crystal	system	theory	remark	result
reduced-density amorphous InGaZnO4 (ρ = 4.75 g cm⁻³)	Ga atom (bonded to 4 O at 1.80 to 1.88 Å), quenched sample no. 3, free of defects	r2SCAN	such values missed their lab check; a learned potential made the glass	quadrupole coupling C_Q of ⁷¹Ga -11.8 MHz; field-gradient asymmetry η 0.15
Si(110), with one H on each top Si atom	GeH4 adsorbed, 1.25 nm² cell	optB88-vdW//r²SCAN+rVV10	not checked against measurements	molecular adsorption energy (negative if bound) -0.21 eV